r²SCAN gives orthorhombic CGeLaZn2 [Cmcm, no. 63] a density of states within about 0.4 eV of the Fermi level of 0.382 states/eV per atom.

HISS gives Nb substituting for Hf (site 1 of 2) in Hf2ZrTaS8 [P2/m] (1 in 4) a density of states within about 0.4 eV of the Fermi level of 0.298 states/eV per atom.

LDA (VWN) gives In_Sn in tetragonal Ni2PdSn [P4/mmm, no. 123] (doped with 12.5% indium) a density of states within about 0.4 eV of the Fermi level of 0.881 states/eV per atom.

r²SCAN+SOC gives Pb_Mg (12-fold site) in hexagonal Mg6SrZn4 [P-6m2, no. 187] (substituted fraction x = 1/18) a density of states within about 0.4 eV of the Fermi level of 0.341 states/eV per atom.

vdW-DF-cx gives BaSrTa2Ir2 [P4mm] a density of states within about 0.4 eV of the Fermi level of 0.826 states/eV per atom.

PBEsol predicts that rhombohedral Ag6Mg8Sn [R-3, no. 148] has a density of states within about 0.4 eV of the Fermi level of 0.339 states/eV per atom, a shear modulus (Hill average) of 24.76 GPa, a Young's modulus (Hill average) of 65.21 GPa, an elastic constant C11 of 90.42 GPa, an elastic constant C12 of 48.71 GPa and an elastic constant C13 of 35.74 GPa.

r²SCAN+SOC predicts that marcasite-type ruthenium dinitride has a density of states within about 0.4 eV of the Fermi level of 0.428 states/eV per atom.

PBEsol predicts that V_C (q = 0) (site 5 of 7) in monoclinic C7Hf3Nb3Ti [Cm, no. 8] (cell size N_atoms = 42) has a density of states within about 0.4 eV of the Fermi level of 0.272 states/eV per atom.

r²SCAN+D3(BJ)-ATM predicts that Hf_Au in L12-ordered Au3Cu (doped with 8.33% hafnium) has a density of states within about 0.4 eV of the Fermi level of 0.373 states/eV per atom.

r²SCAN gives LaSc2In3 [P4/mmm] a density of states within about 0.4 eV of the Fermi level of 0.697 states/eV per atom.

PBEsol gives V_Al (q = 0) in tetragonal AlAu2La2 [P4/mbm, no. 127] (cell size N_atoms = 30) a density of states within about 0.4 eV of the Fermi level of 0.743 states/eV per atom.

HSEsol predicts that triclinic C2Ge3Si11 [P1, no. 1] has a density of states within about 0.4 eV of the Fermi level of 0.055 states/eV per atom.